## Ruddlesden–Popper KLaTiO$_{4}$
DFT-r2SCAN results
pressure derivative of the band gap: 19.3 meV/GPa
computed dE_g/d ln V: -1.95 eV
computed change in the smallest direct energy gap per unit volumetric strain: -2.12 eV
bulk modulus: 101 GPa

## Ba$_{2}$SrGe$_{12}$O$_{27}$ in C2
DFT-r2SCAN results
pressure derivative of the band gap: 64.4 meV/GPa
computed dE_g/d ln V: -6.35 eV
computed change in the smallest direct energy gap per unit volumetric strain: -6.36 eV
bulk modulus: 98.7 GPa

## BaMn$_{3}$Fe$_{3}$O$_{11}$ in Cmcm
r2SCAN+U results
pressure derivative of the band gap: 8.0 meV/GPa
computed dE_g/d ln V: -1.46 eV
computed change in the smallest direct energy gap per unit volumetric strain: -1.58 eV
normalized volume derivative of the magnetic moment, (V/M)(dM/dV): 0.28
bulk modulus: 182 GPa

## HgAu$_{2}$F$_{8}$ in P4/mcc
DFT-r2SCAN results
pressure derivative of the band gap: 36.1 meV/GPa
computed dE_g/d ln V: -0.82 eV
computed change in the smallest direct energy gap per unit volumetric strain: -0.82 eV
bulk modulus: 22.7 GPa

## C10H16MnO9S in P21
r2SCAN+rVV10 results
pressure derivative of the band gap: -122 meV/GPa
computed dE_g/d ln V: 2.48 eV
computed change in the smallest direct energy gap per unit volumetric strain: 2.42 eV
normalized volume derivative of the magnetic moment, (V/M)(dM/dV): 0.00
bulk modulus: 20.4 GPa

## Zn$_{3}$Fe$_{2}$O$_{7}$ in Cmc2$_{1}$
r2SCAN+U results
pressure derivative of the band gap: -0.8 meV/GPa
computed dE_g/d ln V: 0.14 eV
computed change in the smallest direct energy gap per unit volumetric strain: 0.02 eV
normalized volume derivative of the magnetic moment, (V/M)(dM/dV): 0.33
bulk modulus: 171 GPa

## (H$_{3}$O)Nd(SO$_{4}$)$_{2}$ in P2$_{1}$/c
r2SCAN+rVV10 results
remark: 4f levels left out
pressure derivative of the band gap: 36.8 meV/GPa
computed dE_g/d ln V: -1.85 eV
computed change in the smallest direct energy gap per unit volumetric strain: -2.03 eV
bulk modulus: 50.2 GPa

## ZnPdTeO$_{6}$ in P-31c
DFT-r2SCAN results
pressure derivative of the band gap: 7.5 meV/GPa
computed dE_g/d ln V: -1.04 eV
computed change in the smallest direct energy gap per unit volumetric strain: -1.09 eV
bulk modulus: 138 GPa

## LaCrWO6 in P-31c
r2SCAN+U results
pressure derivative of the band gap: -8.7 meV/GPa
computed dE_g/d ln V: 1.25 eV
computed change in the smallest direct energy gap per unit volumetric strain: 1.78 eV
normalized volume derivative of the magnetic moment, (V/M)(dM/dV): 0.11
bulk modulus: 144 GPa

## Ba$_{2}$SrBi$_{2}$ in Ibam
r2SCAN+rVV10 results
pressure derivative of the band gap: 50.1 meV/GPa
computed dE_g/d ln V: -1.25 eV
computed change in the smallest direct energy gap per unit volumetric strain: 2.21 eV
bulk modulus: 25.0 GPa

## CsDy$_{2}$Cu$_{3}$S$_{5}$ in Cmcm
DFT-r2SCAN results
remark: 4f levels left out
pressure derivative of the band gap: -14.6 meV/GPa
computed dE_g/d ln V: 0.80 eV
computed change in the smallest direct energy gap per unit volumetric strain: 0.80 eV
bulk modulus: 55.1 GPa

## Na$_{6}$FeS$_{4}$ in P6$_{3}$mc
DFT-r2SCAN results
pressure derivative of the band gap: -12.2 meV/GPa
computed dE_g/d ln V: 0.41 eV
computed change in the smallest direct energy gap per unit volumetric strain: 0.34 eV
normalized volume derivative of the magnetic moment, (V/M)(dM/dV): 0.02
bulk modulus: 33.8 GPa